Formula	Space group	Theory	Result
LaAcO3	No. 156	r2SCAN	G 39 GPa; modulus of elasticity 104 GPa
SbBO4	I41/amd	r2SCAN	net magnetization 0.0 Bohr magnetons per atom
LaLu(BO3)2	No. 2	r2SCAN	formation enthalpy -3.3 eV per atom
Mg4Re25	No. 217	r2SCAN	net magnetization 0.0 Bohr magnetons per atom